{"formula": "gallium dangling bond back-bonded to three N atoms with an F atom added, near the interface of Si3N4 on the polar faces of GaN", "case": "0.6 Å into the GaN from interface 1, the Ga face, (0001), of GaN against Si3N4", "xc": "r2SCAN meta-GGA", "remark": "one site in one model; one charge is only metastable; the glass itself may hold the carrier; a lower structure may be missing; the passivant also bonds to other atoms; involves a charge at which the stack's own anions bond to each other; the carrier is trapped on other atoms nearby; the same calculation in HSE06 missed its lab check", "+2/+1 CTL relative to the GaN VBM [eV]": -0.10}
{"formula": "bare w-ZnO(10-10)", "case": "Br atom (bonded to 2 Zn of the surface) of reacted HBr (split into Br (on Zn) and H (on O)), coverage 0.75 per nm²", "xc": "HSE06 ΔSCF on r2SCAN+rVV10 geometries", "remark": "its lab check passed, but had no case like this; other products may be lower", "Br 3d5/2 binding energy (referenced to the vacuum level of the adsorbate-free surface, calibrated to one measured line) [eV]": 74.15}
{"formula": "model 4 of SiO2 on polar 4H-SiC surfaces", "case": "added F atom (bonded to 1 Si at 1.61 Å; 0.3 Å into the amorphous SiO2 from the interface at the Si face (0001) of 4H-SiC) at a regular C-C bond with added 2 F (charge +1; spin moment 1 μB; 0.1 Å into the 4H-SiC from the interface at the Si face (0001) of 4H-SiC) in a stack", "xc": "HSE06 ΔSCF", "remark": "atoms' shifts narrowly missed their lab check; one small model of the interface; the mean of any spin-split line; the passivant doesn't stay bonded at the defect; a bond of the stack has broken; the named bond stays whole, and another breaks", "F 1s core-electron binding energy (CEBE) from the 4H-SiC VBM, with one-line calibration to experiment [eV]": 684.58}
{"formula": "formation of [Zr(C3H7NO2)(OH)4(H2O)] and H2O from [Zr(OH)4(H2O)2] and C3H7NO2 in aqueous solution", "case": "ligand, in any protonation state: β-alaninate", "xc": "ωB97M-V/SMD//B3LYP-D4 with 12 explicit outer waters plus a DLPNO-CCSD(T) correction found without them", "remark": "not checked against measurements, and ωB97M-V/SMD's mean absolute error on binding constants is 2.5 log units", "log_10 K (25 °C)": 4.1}
{"formula": "clean Mo(110)", "case": "surface Mo atom (bonded to 10 Mo, and to 2 C and Co of the adsorbate; 0.1 Å below the adsorbate-free surface's top heavy atom; one of 2 alike) beside intact adsorbed dicobalt hexacarbonyl tert-butylacetylene, coverage 0.65 per nm²", "xc": "r2SCAN ΔSCF on r2SCAN+rVV10 geometries", "remark": "its lab check passed, but had no case like this; partly dissociated, with a bond stretched by over 18%", "binding energy of the Mo 3d5/2 photoemission line (zero at the Fermi level, calibrated using one measured line) [eV]": 227.38, "Mo 3d5/2 CLS relative to the substrate component [eV]": -0.51, "ΔBE_initial(Mo 3d5/2) vs. substrate peak [eV]": -0.50, "final-state contribution to the Mo 3d5/2 core-level shift relative to the substrate peak [eV]": -0.01}
{"formula": "Nb4N3", "sg": "I4/mmm", "case": "Mo on Nb's site, the lowest of the inequivalent sites", "xc": "PBEsol on r2SCAN geometries", "remark": "not checked against measurements", "dissolution energy of Mo with elemental bulk Mo and Nb as reference states [eV]": 1.01}
{"formula": "ferroelectric orthorhombic hafnium oxide", "case": "hafnium-site tungsten, charge 0, spin 1, about C1 symmetry, nucleus: W with 7 O at 2.04 to 2.25 Å, part of the defect and with the most spin", "xc": "PBEsol on HSE06 geometries", "remark": "transition-metal guests' couplings missed their lab check; much of the isotropic part may be the PAW potential's error; the PAW potential made test molecules' isotropic parts too large; the electron may be partly the host's own; the orbital term is left out, and may be large; the isotropic part lacks core polarization", "tungsten-183 isotropic HFCC [MHz]": -115}
{"formula": "bare Ru(0001)", "case": "ordered monolayer of the carboxylic acid C12H25NO2 (R-COOH → RCOO* + ½ H2, R = 11-aminoundecyl), 3.97 molecules per nm², 1 per cell", "xc": "rev-vdW-DF2", "remark": "this kind of calculation missed its lab check", "monolayer height, measured from the uncoated surface's highest atom to the molecules' highest atom with H omitted [Å]": 13.3}